Computed values

Within r2SCAN, a Zn atom (bonded to 4 O; 3.72 Å from the defect) at an O vacancy (charge +2; the missing O was bonded to 2 Ga and 1 Zn; nearest metals Ga at 1.8 Å, Ga at 2.0 Å, Zn at 2.3 Å, Zn at 3.0 Å and Zn at 3.7 Å) in amorphous InGaZnO4 of low density (5.24 g/cm³) (remark: not checked against measurements; a learned potential made the glass; includes a lasting rearrangement of the glass; without the cell's charged background, about 0.2 eV higher per unit of positive charge; with the core hole its sign may differ) is found to have an initial-state Zn 1s binding energy relative to the average for zinc in the defect-free film of 0.30 eV and a defect-induced initial-state shift in the Zn 1s binding energy of the same atom of 0.35 eV.